Q: What does PBEsol give for a neutral Cu-on-Al antisite in Heusler HfCu2Al (Fm-3m) (32-atom cell)?
A: The near-Fermi-level density of states (DOS, window half-width ≈ 0.4 eV) is 0.275 states/eV per atom.

Q: What does r2SCAN give for MoNb3Ti2Si2 (C2)?
A: The near-Fermi-level density of states (DOS, window half-width ≈ 0.4 eV) is 1.063 states/eV per atom and the ΔH_mix relative to Nb5MoSi2 (P-4m2) and Ti5MoSi2 (P-4m2) is 9.683 meV/atom.

Q: What does HSE06 give for a neutral missing titanium atom (site 2 of 2) in MoTi4Zr2N7 (P-1) (42-atom cell)?
A: The near-Fermi-level density of states (DOS, window half-width ≈ 0.4 eV) is 0.297 states/eV per atom.

Task: estimate the HSE06 result for a neutral missing yttrium atom in Co2YSi2 (I4/mmm) (25-atom cell).
Answer: near-Fermi-level density of states (DOS, window half-width ≈ 0.4 eV) 0.284 states/eV per atom

Q: What does HSE06+D3(BJ) give for a neutral missing selenium atom (site 9 of 9) in TaHf4SSe9 (P1) (30-atom cell)?
A: The near-Fermi-level density of states (DOS, window half-width ≈ 0.4 eV) is 0.104 states/eV per atom.

Q: What does LDA give for a nanosheet of Sc2PTe2?
A: The near-Fermi-level density of states (DOS, window half-width ≈ 0.4 eV) is 0.513 states/eV per atom.

Q: What does r2SCAN give for arsenic-site tin in Nb3AsTe3 (P63/m) (1 in 6)?
A: The near-Fermi-level density of states (DOS, window half-width ≈ 0.4 eV) is 0.421 states/eV per atom.

Task: estimate the r2SCAN result for a neutral missing lanthanum atom in AuPt2La2 (P4/mbm) (30-atom cell).
Answer: near-Fermi-level density of states (DOS, window half-width ≈ 0.4 eV) 0.469 states/eV per atom

Q: What does AM05 give for zirconium-site hafnium in Ta2ZrSiC4 (P3m1) (1 in 4)?
A: The near-Fermi-level density of states (DOS, window half-width ≈ 0.4 eV) is 0.441 states/eV per atom.

Task: estimate the r2SCAN-L result for Ti3Ta2C5 (R-3m).
Answer: near-Fermi-level density of states (DOS, window half-width ≈ 0.4 eV) 0.267 states/eV per atom

Task: estimate the r2SCAN result for a neutral nickel antisite on the copper site in Al5CuNi3Co (P4mm) (40-atom cell).
Answer: near-Fermi-level density of states (DOS, window half-width ≈ 0.4 eV) 0.368 states/eV per atom, degree of spin polarisation around EF 1.74 %, total spin magnetic moment of the cell 2.777 Bohr magnetons and largest atomic spin magnetic moment 0.793 Bohr magnetons

Q: What does r2SCAN give for S substituting for C in Fe2CoGaC (P2/m) (1 in 6)?
A: The near-Fermi-level density of states (DOS, window half-width ≈ 0.4 eV) is 0.543 states/eV per atom, the degree of spin polarisation around EF is -40.40 %, the total spin magnetic moment of the cell is 31.97 Bohr magnetons and the largest atomic spin magnetic moment is 2.286 Bohr magnetons.

Q: What does r2SCAN give for a neutral missing palladium atom (site 3 of 4) in Pd9ZrSb2 (P4/mmm) (24-atom cell)?
A: The near-Fermi-level density of states (DOS, window half-width ≈ 0.4 eV) is 0.472 states/eV per atom.

Q: What does r2SCAN+SOC give for a neutral platinum antisite on the hafnium site in CrB-type PtHf (24-atom cell)?
A: The near-Fermi-level density of states (DOS, window half-width ≈ 0.4 eV) is 0.500 states/eV per atom.

Q: What does PBEsol give for Hf substituting for Ca in CaPtAl (P4/nmm) (1 in 8)?
A: The near-Fermi-level density of states (DOS, window half-width ≈ 0.4 eV) is 0.559 states/eV per atom.

Task: estimate the MS1 result for BiSb2Te4 (R-3m) (remark: doubtful).
Answer: near-Fermi-level density of states (DOS, window half-width ≈ 0.4 eV) 0.453 states/eV per atom